- BaAu5 (P6/mmm), (10-10) surface, 16.0 Å film: HSE06 calculated band gap 0.00 eV [observed: bulk BaAu5 (P6/mmm): band gap 0 eV (a metal, no gap)]
- BaPtNiAl5 (Imm2), (100) surface, 4.1 Å film: HSE06 calculated band gap 0.00 eV
- (100)-oriented LaPd5Al2 surface (I4/mmm, No. 139), thickness t = 8.3 Å: HSE06 calculated band gap 0.00 eV
- (110)-oriented LaPtAs surface (I4_1md, No. 109), thickness t = 8.9 Å: r²SCAN+SOC (remark: doubtful: the gap is so narrow that the bands may be crossed or inverted) calculated band gap 0.07 eV
- Co5Ni7B4 (P1, No. 1): HSE06 calculated band gap 0.00 eV
- (001)-oriented Ca2Ni surface (Cmcm, No. 63), thickness t = 6.0 Å: HSE06 calculated band gap 0.00 eV
- Ti2CSb (R-3m, No. 166): HSE06 calculated band gap 0.00 eV
- LiNbO3-type ZnSnO3 (R3c): WC calculated band gap 1.18 eV [observed: band gap 3.4 eV]